Simulation summary

crystal, symmetry, functional, result, lab value
PbCu2TeO6, P1, r²SCAN shifted to the HSE06 gap, RI (long-wavelength limit) 2.20; high-frequency dielectric constant 4.84; 589 nm refractive index 2.35; birefringence in the long-wavelength limit 0.192; 589 nm birefringence 0.317; reciprocal dispersive power 7.2, -
Y3In3USe8, R-3m, r²SCAN+rVV10 shifted to the HSE06 gap, RI (long-wavelength limit) 2.70; high-frequency dielectric constant 7.27; 589 nm refractive index 2.95; birefringence in the long-wavelength limit 0.071; 589 nm birefringence 0.098; photon energy hν at the 1 per micron onset of direct absorption 1.67 eV, -
Li4NiMoO6, C2, r²SCAN+U shifted to the HSE06 gap, RI (long-wavelength limit) 2.18; high-frequency dielectric constant 4.75; 589 nm refractive index 2.29; birefringence in the long-wavelength limit 0.111; 589 nm birefringence 0.145; reciprocal dispersive power 12, -
NaMnBr4, C2/c, r²SCAN+U+rVV10 shifted to the HSE06 gap, RI (long-wavelength limit) 2.17; high-frequency dielectric constant 4.73; 589 nm refractive index 2.31; birefringence in the long-wavelength limit 0.215; 589 nm birefringence 0.876; photon energy hν at the 1 per micron onset of direct absorption 1.63 eV, -
Rb4LaU3Te8, R-3m, r²SCAN+rVV10 shifted to the HSE06 gap, RI (long-wavelength limit) 2.62; high-frequency dielectric constant 6.86; 589 nm refractive index 2.26; birefringence in the long-wavelength limit 0.473; 589 nm birefringence 0.184; photon energy hν at the 1 per micron onset of direct absorption 1.05 eV, -
NdOsO4, Pna2_1, r²SCAN shifted to the HSE06 gap, RI (long-wavelength limit) 2.66; high-frequency dielectric constant 7.10; 589 nm refractive index 3.35; birefringence in the long-wavelength limit 0.279; 589 nm birefringence 0.647; photon energy hν at the 1 per micron onset of direct absorption 2.19 eV, -
SrReO4F, C2/m, r²SCAN shifted to the HSE06 gap, RI (long-wavelength limit) 1.69; high-frequency dielectric constant 2.84; 589 nm refractive index 1.71; birefringence in the long-wavelength limit 0.036; 589 nm birefringence 0.038; reciprocal dispersive power 35, -
Fr3KF4, Cmmm, r²SCAN shifted to the HSE06 gap + spin-orbit coupling, RI (long-wavelength limit) 1.56; high-frequency dielectric constant 2.44; 589 nm refractive index 1.58; birefringence in the long-wavelength limit 0.004; 589 nm birefringence 0.004; reciprocal dispersive power 65, -
PaTl3Po4, Cmmm, r²SCAN+rVV10 shifted to the HSE06 gap, RI (long-wavelength limit) 3.55; high-frequency dielectric constant 12.6; 589 nm refractive index 3.68; birefringence in the long-wavelength limit 0.170; 589 nm birefringence 0.190; photon energy hν at the 1 per micron onset of direct absorption 1.02 eV, -
Cu7P12S9Cl7, P6_3mc, r²SCAN shifted to the HSE06 gap, RI (long-wavelength limit) 2.43; high-frequency dielectric constant 5.91; 589 nm refractive index 2.60; birefringence in the long-wavelength limit 0.190; 589 nm birefringence 0.263; reciprocal dispersive power 10, -
monocarbonate AFm (Ca4Al2(CO3)(OH)12·5H2O), -, r²SCAN+rVV10 shifted to the HSE06 gap, RI (long-wavelength limit) 1.56; high-frequency dielectric constant 2.44; 589 nm refractive index 1.57; birefringence in the long-wavelength limit 0.021; 589 nm birefringence 0.023; reciprocal dispersive power 75, -
Cs2CeSe2Cl2, I4/mmm, r²SCAN+rVV10 shifted to the HSE06 gap, RI (long-wavelength limit) 2.25; high-frequency dielectric constant 5.08; 589 nm refractive index 2.41; birefringence in the long-wavelength limit 0.596; 589 nm birefringence 0.637; photon energy hν at the 1 per micron onset of direct absorption 1.13 eV, -
Ca2AlF7, Pnma, r²SCAN shifted to the HSE06 gap, RI (long-wavelength limit) 1.42; high-frequency dielectric constant 2.01; 589 nm refractive index 1.42; birefringence in the long-wavelength limit 0.014; 589 nm birefringence 0.015; reciprocal dispersive power 120, -
Na2LuWO4(PO4), Ibca, r²SCAN shifted to the HSE06 gap, RI (long-wavelength limit) 1.72; high-frequency dielectric constant 2.95; 589 nm refractive index 1.74; birefringence in the long-wavelength limit 0.038; 589 nm birefringence 0.040; reciprocal dispersive power 49, -
LiCrO2, Fd-3m, r²SCAN+U shifted to the HSE06 gap, RI (long-wavelength limit) 2.02; high-frequency dielectric constant 4.08; 589 nm refractive index 2.06; reciprocal dispersive power 36; photon energy hν at the 1 per micron onset of direct absorption 5.18 eV; calculated blueshift of the absorption onset from the bandgap 0.22 eV, -
minyulite (KAl2(PO4)2(OH)·4H2O), -, r²SCAN+rVV10 shifted to the HSE06 gap, RI (long-wavelength limit) 1.55; high-frequency dielectric constant 2.39; 589 nm refractive index 1.56; birefringence in the long-wavelength limit 0.008; 589 nm birefringence 0.009; reciprocal dispersive power 92, "refractive index = 1.534 (minyulite, at 589 nm, middle principal value)"
RhPTe, Pbca, r²SCAN shifted to the HSE06 gap, RI (long-wavelength limit) 4.26; high-frequency dielectric constant 18.1; 589 nm refractive index 5.34; birefringence in the long-wavelength limit 0.031; 589 nm birefringence 0.103; photon energy hν at the 1 per micron onset of direct absorption 1.50 eV, -
Tl3Cr2O8, R-3m, r²SCAN+rVV10 shifted to the HSE06 gap, RI (long-wavelength limit) 2.79; high-frequency dielectric constant 7.81; 589 nm refractive index 2.61; birefringence in the long-wavelength limit 0.294; 589 nm birefringence 0.275; photon energy hν at the 1 per micron onset of direct absorption 0.91 eV, -
AgSc2PuO8, C2/m, r²SCAN shifted to the HSE06 gap, RI (long-wavelength limit) 2.42; high-frequency dielectric constant 5.85; 589 nm refractive index 2.63; birefringence in the long-wavelength limit 0.473; 589 nm birefringence 0.643; photon energy hν at the 1 per micron onset of direct absorption 2.70 eV, -
Li2SrPuO6, R-3, r²SCAN shifted to the HSE06 gap, RI (long-wavelength limit) 2.08; high-frequency dielectric constant 4.33; 589 nm refractive index 2.22; birefringence in the long-wavelength limit 0.102; 589 nm birefringence 0.160; photon energy hν at the 1 per micron onset of direct absorption 2.50 eV, -
LiZrNiGa, F-43m, r²SCAN shifted to the HSE06 gap, RI (long-wavelength limit) 4.46; high-frequency dielectric constant 19.9; 589 nm refractive index 4.40; photon energy hν at the 1 per micron onset of direct absorption 1.53 eV; calculated blueshift of the absorption onset from the bandgap 0.39 eV; photon energy hν at the 10 per micron onset of direct absorption 1.68 eV, -
DyMoO4F, P2_1/c, r²SCAN shifted to the HSE06 gap, RI (long-wavelength limit) 1.96; high-frequency dielectric constant 3.82; 589 nm refractive index 2.00; birefringence in the long-wavelength limit 0.066; 589 nm birefringence 0.073; reciprocal dispersive power 32, -
NaTlAg2Cl6, R3, r²SCAN+rVV10 shifted to the HSE06 gap, RI (long-wavelength limit) 1.97; high-frequency dielectric constant 3.90; 589 nm refractive index 2.11; birefringence in the long-wavelength limit 0.030; 589 nm birefringence 0.054; photon energy hν at the 1 per micron onset of direct absorption 2.41 eV, -
TlScTe2, R-3m, r²SCAN+rVV10 shifted to the HSE06 gap, RI (long-wavelength limit) 3.20; high-frequency dielectric constant 10.2; 589 nm refractive index 4.08; birefringence in the long-wavelength limit 0.109; 589 nm birefringence 0.292; photon energy hν at the 1 per micron onset of direct absorption 1.70 eV, -